Simulation summary

HSE06 gives Ru replacing Al (Ru_{Al}) in wurtzite AlN (space group P6₃mc) (charge 0, spin 1/2, about C1 symmetry, nucleus: Al with 4 N at 1.84 to 1.89 Å, 3.21 Å from the atom with the most spin) a quadrupole coupling constant C_Q(²⁷Al) of -2.43 MHz, an asymmetry of the EFG tensor of 0.33, a spin-up minus spin-down electron count in the atom's Voronoi cell of 0.016 electrons, a s-orbital spin population in the atom's PAW sphere of 0.002 electrons, a p contribution to the site's PAW-sphere spin magnetisation of 0.003 electrons and an atomic d spin population ρ_d (PAW sphere) of 0.004 electrons. r2SCAN on HSE06 geometries predicts that Nb replacing Al (Nb_{Al}) in corundum (Al₂O₃) (charge -1, spin 3/2, about C3 symmetry, nucleus: Al with 6 O at 1.84 to 2.01 Å, 3.52 Å from the atom with the most spin, mean of 3 alike) has a quadrupole coupling constant C_Q(²⁷Al) of -6.89 MHz and a spin-up minus spin-down electron count in the atom's Voronoi cell of 0.005 electrons.